Simulation summary

According to HSE06 on r2SCAN geometries, a Zn atom (bonded to 4 O; 3.34 Å from the defect) at interstitial H (charge -1; as a hydroxyl; nearest metals Ga at 2.4 Å, Zn at 2.6 Å, In at 2.8 Å, Ga at 3.1 Å and Zn at 3.3 Å) in amorphous InGaZnO4 (remark: such values missed their lab check; a learned potential made the glass; metals trap two of the electrons, and in HSE06 such forms are almost never as stable as charge +1; includes a lasting rearrangement of the glass) has a quadrupole coupling C_Q of ⁶⁷Zn of -28.6 MHz.